1. hexagonal Ta₂CrB₆ (P6/mmm, no. 191): r2SCAN, from the optical spectrum plasma frequency of the conduction electrons 5.65 eV
2. tetragonal YCuSb₂ (P4/nmm, no. 129): r2SCAN, from the optical spectrum plasma frequency of the conduction electrons 4.96 eV
3. monoclinic Zr₅Os (C2/m, no. 12): r2SCAN, from the optical spectrum plasma frequency of the conduction electrons 3.92 eV
4. orthorhombic CaAu (Cmcm, no. 63): r2SCAN+rVV10, from the optical spectrum plasma frequency of the conduction electrons 4.91 eV
5. monoclinic BiRe₂O₆ (C2/c, no. 15): r2SCAN, from the optical spectrum plasma frequency of the conduction electrons 2.42 eV
6. orthorhombic NiP (Pbca, no. 61): r2SCAN+rVV10, from the optical spectrum plasma frequency of the conduction electrons 2.60 eV
7. monoclinic Hf₂CuSi₂ (C2/m, no. 12): r2SCAN, from the optical spectrum plasma frequency of the conduction electrons 3.56 eV
8. monoclinic InSn₃Bi (P2₁/m, no. 11): r2SCAN+rVV10, from the optical spectrum plasma frequency of the conduction electrons 5.70 eV